PBEsol gives a bismuth-for-tin substitution ($\mathrm{Bi_{Sn}}$) in tetragonal AgCuHgSnS$_4$ [I-4, #82] (1 out of 4) a substitution energy of 1.17 eV.

r²SCAN predicts that an oxygen-for-nitrogen substitution ($\mathrm{O_{N}}$) in trigonal HfTiN [P3m1, #156] (1 out of 9) has a substitution energy of -1.61 eV.

SevenNet-l3i5 (machine-learned potential) gives N substituting for O in SrZnO2 [R-3m] (1 in 14) a substitution energy of 4.70 eV.

r²SCAN predicts that a carbon-for-sulfur substitution ($\mathrm{C_{S}}$) in tetragonal GeS$_2$ [P4$_2$/nmc, #137] (1 out of 16) (remark: doubtful: it includes the strain energy of another functional's geometry) has a substitution energy of 4.49 eV.